Computed values

At the LAK on r²SCAN geometries level, an In atom (bonded to 6 O; 3.09 Å from the defect) at interstitial H (charge -1; as a hydroxyl; nearest metals Zn at 2.5 Å, In at 2.6 Å, In at 2.6 Å, In at 2.7 Å and In at 3.1 Å) in amorphous indium zinc oxide with an atomic In:Zn ratio of 5:1 (remark: such values missed their lab check, which had only other elements; a learned potential made the glass; it may ionize in a larger cell; metals trap two of the electrons, and in HSE06 such forms are almost never as stable as charge +1; includes a lasting rearrangement of the glass) shows a ¹¹⁵In NMR quadrupolar coupling parameter C_Q of -283 MHz.
At the r²SCAN with semicore states level, an In atom (bonded to 6 O at 2.11 to 2.32 Å) in amorphous In-Ga oxide (In:Ga = 2:1) (defect-free, quenched sample 4) (remark: such values missed their lab check, which had only other elements; a learned potential made the glass) shows a ¹¹⁵In NMR quadrupolar coupling parameter C_Q of 236 MHz.
According to HSE06 on r²SCAN geometries, an In atom (bonded to 5 O; to 6 O without the defect; 3.97 Å from the defect) at interstitial H (charge -1; as H on metal; nearest metals In at 1.8 Å, In at 2.8 Å, Zn at 2.9 Å, Ga at 3.2 Å and In at 3.2 Å) in a-InGaZnO (In:Ga:Zn = 10:1:1) (remark: such values missed their lab check, which had only other elements; a learned potential made the glass; usually not the lowest form at this charge; includes a lasting rearrangement of the glass) has a ¹¹⁵In NMR quadrupolar coupling parameter C_Q of -170 MHz.
According to LAK on r²SCAN geometries, an In atom (bonded to 6 O; 3.79 Å from the defect) at an O vacancy (charge 0; the missing O was bonded to 3 In; nearest metals In at 1.7 Å, In at 2.1 Å, In at 3.4 Å, In at 3.6 Å and In at 3.8 Å) in amorphous In-Zn oxide (In:Zn = 2:1) (remark: such values missed their lab check, which had only other elements; a learned potential made the glass; it may ionize in a larger cell; the sign means little, as η is near 1) has a ¹¹⁵In NMR quadrupolar coupling parameter C_Q of -120 MHz.
According to LAK on r²SCAN geometries, an In atom (bonded to 5 O at 2.05 to 2.39 Å) in amorphous In2O3 (defect-free, quenched sample 6) (remark: such values missed their lab check, which had only other elements; a learned potential made the glass) has a ¹¹⁵In NMR quadrupolar coupling parameter C_Q of -301 MHz.
At the LAK on r²SCAN geometries level, an In atom (bonded to 5 O; 2.91 Å from the defect) at an O vacancy holding one H (charge -1; as H on metal; the missing O was bonded to 2 In, 1 Ga and 1 Zn; nearest metals Zn at 2.0 Å, Ga at 2.1 Å, In at 2.3 Å, In at 2.5 Å and In at 3.2 Å) in a-InGaZnO (In:Ga:Zn = 3:1:1) (remark: such values missed their lab check, which had only other elements; a learned potential made the glass; it may ionize in a larger cell; metals trap two of the electrons, and in HSE06 such forms are almost never as stable as charge +1) shows a ¹¹⁵In NMR quadrupolar coupling parameter C_Q of -103 MHz.
According to LAK on r²SCAN geometries, an In atom (bonded to 6 O at 2.08 to 2.31 Å) in amorphous indium gallium oxide with an atomic In:Ga ratio of 3:1 (no defects, quench #5) (remark: such values missed their lab check, which had only other elements; a learned potential made the glass) has a ¹¹⁵In NMR quadrupolar coupling parameter C_Q of -113 MHz.
According to r2SCAN, an In atom (bonded to 6 O; 3.39 Å from the defect) at interstitial H (charge +1; as a hydroxyl; nearest metals Ga at 2.3 Å, In at 2.5 Å, Zn at 2.5 Å, In at 2.8 Å and In at 3.4 Å) in am-InGaZnO₄ (remark: such values missed their lab check, which had only other elements; a learned potential made the glass; includes a lasting rearrangement of the glass) has a ¹¹⁵In NMR quadrupolar coupling parameter C_Q of -236 MHz and a ηQ of 0.66.
At the HSE06 on r²SCAN geometries level, an In atom (bonded to 6 O; 3.26 Å from the defect) at interstitial H (charge -1; as a hydroxyl; nearest metals Ga at 2.5 Å, Ga at 2.6 Å, In at 2.7 Å, In at 3.2 Å and Ga at 3.2 Å) in amorphous indium gallium oxide with an atomic In:Ga ratio of 1:2 (remark: such values missed their lab check, which had only other elements; a learned potential made the glass; metals trap two of the electrons, and in HSE06 such forms are almost never as stable as charge +1) shows a ¹¹⁵In NMR quadrupolar coupling parameter C_Q of -107 MHz.
At the r²SCAN with semicore states level, an In atom (bonded to 6 O at 2.12 to 2.36 Å) in amorphous indium gallium oxide with an atomic In:Ga ratio of 1:1 (no defects, quench #6) (remark: such values missed their lab check, which had only other elements; a learned potential made the glass) shows a ¹¹⁵In NMR quadrupolar coupling parameter C_Q of 254 MHz.
At the HSE06 on r²SCAN geometries level, an In atom (bonded to 5 O; 2.96 Å from the defect) at an O vacancy (charge 0; the missing O was bonded to 1 In, 1 Ga and 1 Zn; nearest metals Ga at 1.7 Å, Zn at 1.7 Å, In at 2.2 Å, In at 3.0 Å and Zn at 3.3 Å) in a-InGaZnO (In:Ga:Zn = 2:1:3) (remark: such values missed their lab check, which had only other elements; a learned potential made the glass) shows a ¹¹⁵In NMR quadrupolar coupling parameter C_Q of 225 MHz.
At the LAK on r²SCAN geometries level, an In atom (bonded to 5 O; to 6 O without the defect; 2.70 Å from the defect) at an O vacancy holding one H (charge -1; as H on metal; the missing O was bonded to 4 In; nearest metals In at 1.9 Å, In at 1.9 Å, In at 2.2 Å, In at 2.7 Å and In at 3.9 Å) in a-InGaZnO (In:Ga:Zn = 4:1:1) (remark: such values missed their lab check, which had only other elements; a learned potential made the glass; it may ionize in a larger cell; metals trap two of the electrons, and in HSE06 such forms are almost never as stable as charge +1) shows a ¹¹⁵In NMR quadrupolar coupling parameter C_Q of -185 MHz.
According to HSE06 on r²SCAN geometries, an In atom (bonded to 6 O; 2.66 Å from the defect) at interstitial H (charge -1; as a hydroxyl; nearest metals Ga at 2.5 Å, In at 2.7 Å, Ga at 2.9 Å, In at 2.9 Å and Ga at 3.1 Å) in a-InGaZnO (In:Ga:Zn = 2:3:1) (remark: such values missed their lab check, which had only other elements; a learned potential made the glass; metals trap two of the electrons, and in HSE06 such forms are almost never as stable as charge +1) has a ¹¹⁵In NMR quadrupolar coupling parameter C_Q of -195 MHz.
According to HSE06 on r²SCAN geometries, an In atom (bonded to 6 O; to 5 O without the defect; 3.97 Å from the defect) at an O vacancy (charge 0; the missing O was bonded to 1 In and 2 Ga; nearest metals Ga at 1.5 Å, Ga at 1.7 Å, In at 2.7 Å, Ga at 3.3 Å and Zn at 3.6 Å) in a-InGaZnO (In:Ga:Zn = 3:2:1) (remark: such values missed their lab check, which had only other elements; a learned potential made the glass) has a ¹¹⁵In NMR quadrupolar coupling parameter C_Q of 242 MHz.